At the r2SCAN level, IrAlLa$_2$O$_6$ (space group P2$_1$/c) shows a calculated VBM–CBM gap of 2.42 eV. According to r²SCANh, Al$_8$In$_8$Cu$_{16}$GeS$_{31}$ (space group P1) has a calculated VBM–CBM gap of 0.77 eV. According to DD-r²SCANH with spin-orbit coupling, aluminium molybdate (space group R$\bar{3}$c) has a calculated VBM–CBM gap of 7.11 eV. At the DD-r²SCANH with spin-orbit coupling level, TaAsO4 (space group P21/c) shows a calculated VBM–CBM gap of 5.17 eV. According to HSE06, IrCr$_3$Cd$_2$Se$_8$ (space group P4$_3$32) has a calculated VBM–CBM gap of 1.41 eV. At the r2SCAN level, AuCaSb (space group P6$_3$mc) shows a calculated VBM–CBM gap of 0.00 eV. According to r2SCAN, Be$_8$BCl$_3$F$_{16}$ (space group P2) has a calculated VBM–CBM gap of 5.48 eV. At the an optimally tuned hybrid with spin-orbit coupling level, AgK$_{12}$Rb$_{12}$O$_6$Cl$_{11}$ (space group C2) shows a calculated VBM–CBM gap of 3.96 eV. According to r²SCAN+rVV10, BaMgTe2 (space group I-42d) has a calculated VBM–CBM gap of 2.00 eV. According to HSE06, HfTmTlSe$_4$ (space group P$\bar{1}$) (remark: 4f levels left out) has a calculated VBM–CBM gap of 1.61 eV. At the r2SCAN level, Ba$_8$Ge$_{19}$WSi$_{12}$O$_{72}$ (space group Pm) shows a calculated VBM–CBM gap of 1.56 eV. At the HSE06 level, BeSrBa$_2$O$_4$ (space group C2/c) shows a calculated VBM–CBM gap of 4.30 eV.